r2SCAN with independent particles and HSE06's gap run on NbCuLi2S4 (P-42m) finished: ion-clamped dielectric constant within the independent-particle approximation (IPA) = 4.44, constringence = 12.3, spread of the absorption onset energy E_onset between polarisations = 0.26 eV, maximum theoretical power conversion efficiency (PCE) of a solar absorber layer 500 nm thick = 1.6 %, absorption coefficient at 589 nm = 0.00 per μm
r2SCAN+rVV10 run on UO2F2 (R-3m) finished: crystallographic density Dx = 6.67 g cm⁻³, formation energy ΔEcp relative to the most competing phases = -97 meV/atom, cohesion energy = 6.16 eV/atom; vs observed: density = 6.37 g/cm³
r2SCAN run on VFeP (Pnma) finished: current spin polarisation (positive for majority spin) = 0.0 %, smallest principal value of the plasma frequency tensor = 0.66 eV, plasma frequency maximized over polarization directions = 0.78 eV, product of bulk resistivity and electron mean free path = 109.1 10⁻¹⁶ Ω m², ρ0λ along the optimal transport axis = 94.8 10⁻¹⁶ Ω m², ρ × λ (worst-case axis) = 124.8 10⁻¹⁶ Ω m²
r2SCAN, of the electrons alone, at long wavelengths run on HfBeF6 (P1) finished: n = 1.530, linear birefringence = 0.032
r2SCAN run on Mo2CsSbO8 (Pccm) finished: formation energy = -2.0 eV/atom
HSE06 run on BPN2 (Pmn21) finished: formation energy = -0.6 eV/atom
r2SCAN run on Li3AlGe (R3m) finished: width of the photon-energy interval showing hyperbolic behaviour = 0.00 eV, C* = 3, L* = 77, a* = -2, b* color value (+ yellow, − blue) = -2, minimum plasma frequency over polarization directions = 2.90 eV
r2SCAN run on MgH2 (Pa-3), temperature: 300 finished: lattice contribution to the thermal conductivity at 300 K, maximized over direction (Boltzmann equation, r2SCAN functional) = 11.72 W m⁻¹ K⁻¹, direction-averaged phonon thermal conductivity of the isotopically pure crystal at 300 K from the Boltzmann transport equation with r2SCAN = 12.69 W m⁻¹ K⁻¹, four-phonon contribution to the total scattering rate of heat-carrying phonons at 300 K (BTE, r2SCAN) = 3 %, r2SCAN BTE mean free path Λ50 at 50% thermal conductivity accumulation at 300 K = 18.8 nm, aa component of the lattice thermal conductivity tensor at 300 K (BTE with r2SCAN force constants) = 11.72 W m⁻¹ K⁻¹, b-axis κl at T = 300 K obtained by solving the BTE with the r²SCAN functional = 11.72 W m⁻¹ K⁻¹
HSE06 run on CH3NH3F (R3m) finished: theoretical bandgap = 8.0 eV
LDA run on MgSrSi (P4/nmm) finished: formation energy = -0.5 eV/atom
anisotropic Eliashberg theory in PBEsol run on PdCuH (P4/mmm) finished: superconducting transition temperature from anisotropic Eliashberg theory = 0.2 K
HSE06, of the electrons alone, at long wavelengths run on LiNb3O8 (P21/c) finished: n = 2.175, linear birefringence = 0.097